r²SCAN+rVV10 run on CsLiDy2S4 in Cmcm finished: E_f = -2.15 eV per atom
r²SCAN+U run on MgMn6SiO12 in No. 142 finished: E_f = -2.32 eV per atom
r²SCAN run on BaMgZn in No. 12 finished: E_f = -0.13 eV per atom
r²SCAN run on LaCu3Ga2 in No. 194 finished: E_f = -0.35 eV per atom
r²SCAN run on TlPbF3 in R3c finished: E_f = -2.26 eV per atom
r²SCAN run on HeSiO2 in No. 167 finished: E_f = -2.25 eV per atom
r²SCAN+rVV10 run on BiKrF7 in No. 14 finished: E_f = -1.37 eV per atom
r²SCAN run on Ni2PtS4 in No. 74 finished: E_f = -0.47 eV per atom
r²SCAN+rVV10 run on CsBi5S8 in No. 12 finished: E_f = -0.58 eV per atom
r²SCAN+rVV10 run on RbTl2YI6 in No. 146 finished: E_f = -1.25 eV per atom
r²SCAN+rVV10 run on La7ReBr12 in No. 148 finished: E_f = -1.85 eV per atom
r²SCAN run on NaInF3 in C2/m finished: E_f = -2.69 eV per atom
r²SCAN run on thio-LISICON Li4GeS4 finished: E_f = -1.21 eV per atom
r²SCAN run on Co2TaAl in No. 123 finished: E_f = -0.37 eV per atom
r²SCAN+rVV10 run on VTeSe in No. 12 finished: E_f = -0.65 eV per atom
r²SCAN run on CuAuAl in No. 107 finished: E_f = -0.29 eV per atom
r²SCAN run on CaZn9Al2 in No. 141 finished: E_f = -0.16 eV per atom
r²SCAN run on Zr7Pd3 in No. 186 finished: E_f = -0.39 eV per atom
r²SCAN+U+rVV10 run on Cs3PbMn2Br9 in No. 164 finished: E_f = -1.57 eV per atom
r²SCAN+rVV10 run on Rb2SnI2Cl2 in No. 139 finished: E_f = -1.53 eV per atom
r²SCAN+rVV10 run on Cs5LiSb2 in No. 194 finished: E_f = -0.58 eV per atom
r²SCAN+rVV10 run on Ta3MoSeS7 in No. 160 finished: E_f = -1.12 eV per atom
r²SCAN+rVV10 run on GaCl2F in No. 52 finished: E_f = -1.83 eV per atom
r²SCAN run on Ca2Ir2Al in No. 15 finished: E_f = -0.68 eV per atom